α-Al2O3, carbon–calcium complex (C_{Al}–Ca_{Al}), in the q = -2 charge state by r²SCAN => q_Bader(O) averaged over 2 atoms 2.9 Å from the defect center -1.65 e, Bader charge on a single O atom at 3.2 Å from the defect centre -1.64 e, Bader charge on a single O atom at 3.3 Å from the defect centre -1.64 e, Bader charge on a single Al atom at 3.5 Å from the defect centre 2.52 e, Bader charge on a single O atom at 3.7 Å from the defect centre -1.62 e, Bader charge on a single O atom at 4.0 Å from the defect centre -1.64 e
hydroxylated monoclinic ZrO2(001) surface (7.5 bridging OH/nm²), surface O atom (bonded to 2 Zr, and to Si of the adsorbate; level with the adsorbate-free surface's top heavy atom) beside the adsorbed product of the step O-H* + SiMe3(NMe2) → O-SiMe3* + HNMe2, 0.93 nm⁻² coverage by r²SCAN on r²SCAN+rVV10 geometries (remark: the product may have lower forms) => initial-state Bader charge of O (no core hole) -1.50 e, Bader charge of O with the core hole (hole charge included) -0.90 e
amorphous SiO2 with 4.1 OH per nm², O atom (in C2H5OSi; bonded to C and Si) of the adsorbed product of the step O-H* + (O)2Si(OEt)2* → (O)3Si(OEt)* + EtOH (earlier: Si(OEt)4 binds at O-H and loses OEt as EtOH, then the grafted group loses OEt as EtOH to another O-H), coverage 0.69 per nm² by r²SCAN on r²SCAN+rVV10 geometries (remark: one small patch, and a learned potential made the glass; the surface is metastable, as it has a lower form; the product may have lower forms) => initial-state Bader charge of O (no core hole) -1.40 e, Bader charge of O with the core hole (hole charge included) -0.78 e, number of electrons gained by the adsorbate on core-hole formation from Bader analysis, which overestimates the charge transfer 0.16
bare hexagonal La2O3(0001), O atom (bonded to C, and to 2 La of the surface) of intact adsorbed acetic acid, coverage 0.83 per nm² by r²SCAN on r²SCAN+rVV10 geometries (remark: at best metastable, as a reacted form is lower) => initial-state Bader charge of O (no core hole) -1.30 e
amorphous HfO2 with 6.7 OH per nm², surface O atom (bonded to Hf, and to Hf of the adsorbate; level with the adsorbate-free surface's top heavy atom) beside the adsorbed product of the step O-Hf(C5H5)(NMe2)2* + H2O → O-Hf(C5H5)(NMe2)(OH)* + HNMe2 (earlier: HfCp(NMe2)3 binds at O-H and loses NMe2 as HNMe2), coverage 0.84 per nm² by r²SCAN on r²SCAN+rVV10 geometries (remark: one small patch, and a learned potential made the glass; the product may have lower forms) => initial-state Bader charge of O (no core hole) -1.24 e, Bader charge of O with the core hole (hole charge included) -0.74 e
monoclinic Ga2O3, titanium–zinc complex (Ti_{Ga}–Zn_{Ga}), charge 0, on the Ga site with 6 O at 1.94 to 2.07 Å, atom: O with 1 Ti at 1.82 Å, 1 Ga at 1.85 Å and 1 Zn at 2.14 Å, 1.8 Å from the defect by r²SCAN => ground-state partial charge on oxygen from Bader analysis -1.20 e, Δq_Bader(O) relative to the pristine bulk 0.10 e
HfZrO4 (Pc, monoclinic), aluminum–lanthanum complex (Al_{Hf}–La_{Hf}), polar orthorhombic phase, Hf and Zr in alternate (001) planes, charge -2, atom: O with 1 Al at 1.85 Å, 1 Zr at 2.04 Å and 1 La at 2.31 Å, 1.8 Å from the defect by r²SCAN => ground-state partial charge on oxygen from Bader analysis -1.43 e, Δq_Bader(O) relative to the pristine bulk -0.11 e